CuScSb2S5 in Cmc21, Mg on Sc's site, in the growth that favours it most / r²SCAN+rVV10 with HSE06 band edges (remark: further charges may be stable) / energy of formation for net charge +1 with the electron chemical potential at the VBM 1.63 eV / energy of formation for net charge 0 with the electron chemical potential at the VBM 1.16 eV / energy of formation for net charge -1 with the electron chemical potential at the VBM 1.22 eV
SrCu3O4 in P4/mmm, (001) surface, ending in half a plane of Sr over Cu3O4 / r²SCAN / γ_surf 0.68 J/m2
ordered zinc-blende Si0.5Ge0.5, interstitial Mn diffusion, q=0, unpaired electrons: 3 / r²SCAN / barrier to long-range migration in three dimensions 0.59 eV
monoclinic HfO2, complex formed by C replacing O and Ta replacing Hf / HSE (remark: C_O–Ta_Hf(+7) may not be converged) / total magnetic moment in charge state +7 0 μB
orthorhombic Al2Mo3O12, N replacing O, site 8d at 0.02 0.18 0.42, in the growth that favours it most / r²SCAN with HSE06 band edges / formation energy with the Fermi level at midgap 3.69 eV
SrCu2O3(101) slab in No. 65, outermost layer SrCu2O3, subsurface SrCu2O3, from the bulk band edges / r²SCAN / VBM depth below vacuum 4.37 eV
Na3SbO3 in I-43m, interstitial H / r²SCAN with HSE06 band edges / no. of unpaired electrons for defect charge +1 0.00 / no. of unpaired electrons for defect charge 0 1 / no. of unpaired electrons for defect charge -1 0.00
monoclinic ZrO2, interstitial Ge diffusion, q=+4 / HSE (remark: this method missed its lab check) / migration energy within the (1 0 0) plane 2.69 eV
Sn(SeO3)2 in P21/c, neutral O vacancy, site 4e at 0.08 0.06 0.74, O-rich / r²SCAN / unrelaxed formation energy E_f 3.23 eV / ΔM_tot 0.0 μB
GdBi2O4Cl in P4/mmm, (102) surface, ending in O over O and Bi / r²SCAN / change in distance of the outermost O atoms from the slab midplane on relaxation -0.25 Å
A-site-ordered perovskite BaLaCo2O6, neutral vacancy on the O sublattice, site 1d at 0.5 0.5 0.5, O-rich / r²SCAN+U / unrelaxed formation energy E_f 1.60 eV / ΔM_tot 0.0 μB
LiSc2I6 in No. 2 / r²SCAN+rVV10 / net magnetization 0.00 μ_B/atom
GeP2(010) slab in No. 55, outermost layer P, subsurface P and P, from the bulk band edges / r²SCAN+rVV10 / electron affinity (EA) 4.30 eV
YAuAl(100) slab in No. 62, outermost layer Y, subsurface Al / r²SCAN / mean in-plane tensile surface stress 0.5 N/m
Ba2GeSe4(10-1) slab in No. 11, outermost layer Ba, subsurface Se, from the bulk band edges / HSE / electron affinity (EA) 2.22 eV
VOF3 in No. 36 / r²SCAN+rVV10 / formation energy -2.88 eV/atom